First-principles data

Task: estimate the r2SCAN+rVV10 result for Ta4AuCo2Se12 in C2/m, No. 12.
Answer: Vzz at the Au nucleus 15.0 ×10²¹ V/m² and ηQ(Au) 0.11

Q: What does r2SCAN meta-GGA give for Ca2YOsO6 in P21/c?
A: The Vzz at the Os nucleus is -3.06 ×10²¹ V/m², the ηQ(Os) is 0.94, the absolute value of eQV_zz/h at the osmium nucleus is 63.7 MHz and the highest ν_NQR(Os) is 36.2 MHz.

Q: What does r2SCAN meta-GGA give for LaPd6Au in P4/mmm?
A: The Vzz at the Au nucleus is -3.21 ×10²¹ V/m² and the ηQ(Au) is 0.00.

Q: What does r2SCAN meta-GGA give for Ga2Y2Ca in P4/mbm, No. 127?
A: The Vzz at the Ga nucleus is -3.66 ×10²¹ V/m², the ηQ(Ga) is 0.44, the absolute value of eQV_zz/h at the gallium nucleus is 15.2 MHz and the highest ν_NQR(Ga) is 7.82 MHz.

Task: estimate the r2SCAN meta-GGA result for AlAu2Ti3 in P4/mmm, No. 123.
Answer: Vzz at the Au nucleus -20.5 ×10²¹ V/m², ηQ(Au) 0.00, absolute value of eQV_zz/h at the gold nucleus 271 MHz and highest ν_NQR(Au) 135 MHz

Task: estimate the r2SCAN meta-GGA result for TlCrOsO6 in P312.
Answer: Vzz at the Os nucleus -3.93 ×10²¹ V/m², ηQ(Os) 0.87, absolute value of eQV_zz/h at the osmium nucleus 81.8 MHz and highest ν_NQR(Os) 45.8 MHz

Task: estimate the r2SCAN meta-GGA result for ZnCoSrGe2 in I-4m2, No. 119.
Answer: Vzz at the Ge nucleus 8.19 ×10²¹ V/m², ηQ(Ge) 0.75, absolute value of eQV_zz/h at the germanium nucleus 38.8 MHz and highest ν_NQR(Ge) 6.17 MHz

Q: What does r2SCAN meta-GGA give for Ga3CuIr in C2/m, No. 12?
A: The Vzz at the Ir nucleus is 6.05 ×10²¹ V/m², the ηQ(Ir) is 0.04, the absolute value of eQV_zz/h at the iridium nucleus is 119 MHz and the highest ν_NQR(Ir) is 59.7 MHz.